Simulation summary

Crystal & Symmetry & Case & observed & Method & Remark & E_surf [J m-2] \\
\hline
Al5Cu4Au & Cm & (010)-oriented surface, t_film = 4.1 Å & - & PET-OMat-S (machine-learned potential) & - & 1.1 \\
C49 HfGe2 & - & (001)-oriented surface, t_film = 9.4 Å & - & DFT-PBEsol & - & 1.4 \\
T′-La2CuO4 & I4/mmm & (100) surface, 6.0 Å film & - & MACE-MPA-0 (machine-learned potential) & - & 1.0 \\
L10 HgPd & - & (110)-oriented surface, t_film = 12.7 Å & - & DFT-r2SCAN & doubtful: it includes the strain energy of another functional's geometry & 0.8 \\
TaGe2 & P6222 & (0001) surface, 9.0 Å film & - & PET-OMAD-S (machine-learned potential) & - & 1.7 \\
Al4CuRu & P2_1/m & (100)-oriented surface, t_film = 12.4 Å & - & DFT-PBE & doubtful: it includes the strain energy of another functional's geometry & 1.5 \\
PdNi & R-3m & (11-20)-oriented surface, t_film = 5.3 Å & - & MEAM (force field) & - & 1.7 \\
Hf2Au & I4/mmm & (001) surface, 17.3 Å film & - & DFT-PBEsol & - & 2.9 \\
rock salt CdS & Fm-3m & (001)-oriented surface, t_film = 16.2 Å & - & DFT-PBE & doubtful: it includes the strain energy of another functional's geometry & 0.2 \\
NiRhAs & P4/nmm & (100)-oriented surface, t_film = 3.6 Å & - & DFT-PBEsol & - & 1.6 \\
RuLaSi3 & I4mm & (100)-oriented surface, t_film = 4.3 Å & - & PET-OMAD-S (machine-learned potential) & - & 1.3 \\
cuprite (Cu2O) & - & (111)-oriented surface, t_film = 5.0 Å & - & DFT (LDA) & - & 1.2 \\
fcc Co & - & (001)-oriented surface, t_film = 8.7 Å & Co (Fm-3m): mean surface energy 2.282 J/m² (high temperature, near melting point) & DFT-PBEsol & - & 2.9 \\
AuSbTe2 & R3m & (11-20) surface, 4.1 Å film & - & DFT-PBE & - & 0.2 \\
BeCo2Ti & Fm-3m & (110)-oriented surface, t_film = 5.9 Å & - & MACE-MPA-0 (machine-learned potential) & - & 2.3 \\
In3Cd & P6_3/mmc & (0001)-oriented surface, t_film = 10.8 Å & - & DFT-PBE & - & 0.3 \\